Calculated properties

crystal  case  theory  remark  shortest bond length Si-H [Å]  longest bond length Si-H [Å]  bond length Si-Cl (to the surface) [Å]  height above the adsorbate-free surface's top heavy atom [Å]
Si0.5Ge0.5(100)-(2×1) slab whose dimer atoms each carry one Cl  Si atom (in SiH3; bonded to 3 H, and to Cl of the surface) of reacted Si2H6 (split into ClH3Si (with Cl from the slab, with no bond to the surface) and SiH3 (on Ge)), 0.82 nm⁻² coverage  r²SCAN+rVV10  one random arrangement of the alloy; other products may be lower  1.47  1.48  2.06  2.3